Computed values

[r²SCAN+rVV10] BeTlRbCl4 (space group P21/m, monoclinic): VB1–VB2 splitting = 0.00 eV
[r²SCAN] GaRh9W2 (space group P4/mmm, tetragonal): real part of the dielectric constant at a wavelength of 633 nm = 9.4, imaginary dielectric function ε2(633 nm) = 45
[r²SCAN+rVV10] BeTl2SiTe4 (space group I-42m, tetragonal): electron effective mass m* = 0.45 mₑ
[r²SCAN+rVV10] C28H22N2Nd2O18 (space group P-1, triclinic): minimum H–O interatomic distance = 0.97 Å, minimum H–C interatomic distance = 1.08 Å, minimum C–O interatomic distance = 1.24 Å, C–C nearest-neighbor distance = 1.36 Å, minimum N–C interatomic distance = 1.36 Å, minimum Nd–O interatomic distance = 2.43 Å